Simulation summary

Compound & Space group & Case & Functional & Remark & Result \\
\hline
HfO$_2$/SiO$_2$ bilayer on (001)-oriented Si$_{0.75}$Ge$_{0.25}$ epitaxially strained to the Si lattice & - & O atom (bonded to 1 H at 0.98 Å, 1 Si at 1.70 Å and 1 Hf at 2.19 Å; bonded to the added H; 2.3 Å into the amorphous SiO2 from the SiO2/HfO2 interface nearest the channel's lower face) at interstitial H (charge +1; 2.8 Å into the amorphous SiO2 from the SiO2/HfO2 interface nearest the channel's lower face) in a stack & r²SCAN ΔSCF on HSE06 geometries & atoms' shifts narrowly missed their lab check; one small model of the interface; the alloy is an ordered stand-in & O 1s BE shift vs. the mean BE inside defect-free a-SiO$_2$ on the channel's top surface 1.60 eV \\
rocksalt-structured GaN with 8.33% of its cation sites taken by Mg and 4.17% by Ta & - & zero external stress, random alloy modelled by one Ga$_{42}$Mg$_4$Ta$_2$N$_{48}$ SQS & DFT-r2SCAN & the same calculation in r2SCAN+rVV10 missed its lab check & energy difference from the wurtzite phase, E − E$_{wurtzite}$ 767.7 meV per formula unit \\
ZrN & Fm-3m & Pd on Zr's site & DFT-r2SCAN & not checked against measurements & solution energy of Pd relative to bulk Pd and bulk Zr 4.26 eV \\
diamond cubic silicon & - & As$_{\mathrm{Si}}$-S$_{\mathrm{Si}}$ pair, charge 0, spin 1/2, about Cs symmetry, nucleus: Si with 4 Si at 2.36 to 2.37 Å, 5.87 Å from the atom with the most spin, mean of 2 alike & DD-PBE0 on HSE06 geometries & the cell is far too small for this state; the isotropic part lacks core polarization & isotropic HFCC of ²⁹Si -20.6 MHz; axial component b of the ²⁹Si hyperfine tensor (A∥ = a + 2b) -0.54 MHz \\
CN* → C* + N* on Ir(100) & - & - & harmonic transition-state theory on optB88-vdW//rev-vdW-DF2 & the same calculation in rev-vdW-DF2 missed its lab check on barriers & log10 k$_{fwd}$ (s⁻¹) at 200 °C -2.6; log10 k$_{fwd}$ (s⁻¹) at 300 °C 0.1; log10 k$_{fwd}$ (s⁻¹) at 400 °C 2.0; log10 of the reverse rate coefficient in s⁻¹ per surface site at 300 °C, for unit coverages of the reacting species -0.2 \\
Mg_Ga near the Si$_3$N$_4$/GaN heterointerface on the polar faces & - & in the GaN, 0.9 Å away from interface 1 with Si$_3$N$_4$, gallium face (0001) & DFT-HSE06 & one site in one model; this method missed its lab check & 0/-1 CTL relative to the GaN VBM 1.00 eV \\
Nb(OH)3Cl2···H2O precursor complex on the gas-phase protolysis pathway to Nb(OH)4Cl + HCl & - & singlet & ωB97M-V//ωB97X-D3(BJ) & not checked against measurements & enthalpy minus the summed enthalpies of the isolated reactants, all at 298 K -59.8 kJ mol⁻¹ \\
gas-phase dissociative ionization e⁻ + MnCp(CO)(SMe2) → MnCp(CO) + Me2S⁺ + 2 e⁻ & - & - & PBE0-D3(BJ)//ωB97X-D3(BJ) & not checked against measurements & reaction threshold energy from thermochemistry at 0 K 9.08 eV \\